Calculated properties

| Formula | Space group | Case | Theory | Remark | Result |
|---|---|---|---|---|---|
| Mg3CdO4 | Pm-3m | -0.5% biaxial strain in the (111) plane | r2SCAN meta-GGA | doubtful | hole mass (harmonic mean over directions) 0.728 m_e |
| Ca2HgB2O6 | R-3m | - | r2SCAN meta-GGA | doubtful | hole mass (harmonic mean over directions) 1.323 m_e |
| trigonal K2PtC2 | P-3m1 | - | DFT (PBE) | doubtful | hole mass (harmonic mean over directions) 0.488 m_e |
| Zn7S6Se | Imm2 | -1% biaxial strain in the (001) plane | DFT (PBEsol) | - | hole mass (harmonic mean over directions) 0.395 m_e; energy relative to the unstrained cell 1.245 meV/atom; mean in-plane stress, positive in tension -0.939 GPa |